First-principles data

Mn2RuSn in F-43m, no. 216, up-up-down-down antiferromagnetic order / PBEsol / mean distance to the nearest neighbour 2.670 Å
Pt3Fe2Co in Pm, on the lattice of Mn3Fe2Co / PBEsol / mean distance to the nearest neighbour 2.368 Å / mean distance from the Pt site to its first shell of neighbours 2.566 Å
BeZnHg3Te5 in Pm, no. 6, -3% equibiaxial strain in (001), other strain components zero / HSE06 / mean distance to the nearest neighbour 2.610 Å / shortest distance from Hg to its first shell of neighbours 2.745 Å / longest distance from Hg to its first shell of neighbours 2.777 Å
C14H12N2O4 in P-1, no. 2, under 1.5 GPa pressure / r2SCAN+D3(BJ) / mean distance to the nearest neighbour 1.134 Å / shortest distance from H to its first shell of neighbours 1.077 Å
C12H10Br2CdN2O4 in P-1, no. 2, in the unit cell of C12H10Cl2CdN2O4 / HSE06+D3 / mean distance to the nearest neighbour 1.271 Å / mean distance from the Br site to its 6 nearest neighbours 2.759 Å
SrCuPb in P6_3/mmc, no. 194, in the unit cell of SrCuGe / PBEsol / mean distance to the nearest neighbour 2.699 Å / mean distance from the Pb site to its 3 nearest neighbours 2.390 Å
In2AlN3 in P3m1, no. 156, uniaxial [0001] strain of +1.5%, laterally clamped / r2SCAN / mean distance to the nearest neighbour 2.028 Å / shortest distance from N to its first shell of neighbours 1.875 Å / longest distance from N to its first shell of neighbours 2.211 Å
SO3 in P2_1/c, no. 14, shear strain of +6.75% between the [001] and [010] directions / r2SCAN+D3(BJ) / mean distance to the nearest neighbour 1.458 Å / shortest distance from O to its first shell of neighbours 1.401 Å / longest distance from O to its first shell of neighbours 1.631 Å
Pb6CdS7 in I4/mmm, no. 139, +1% equibiaxial strain in (001), other strain components zero / r2SCAN / mean distance to the nearest neighbour 2.768 Å / shortest distance from Cd to its first shell of neighbours 2.601 Å / longest distance from Cd to its first shell of neighbours 3.000 Å
MnNi2Li in Fm-3m, no. 225, in the unit cell of MnPd2Li / PBEsol / mean distance to the nearest neighbour 2.603 Å / mean distance from the Ni site to its 8 nearest neighbours 2.603 Å
TaB in Fm-3m, on the lattice of TaC / r2SCAN / mean distance to the nearest neighbour 2.231 Å / mean distance from the B site to its 6 nearest neighbours 2.231 Å
FeAg2ZnO4 in P2/m, spins up-up-down / PBEsol / mean distance to the nearest neighbour 1.946 Å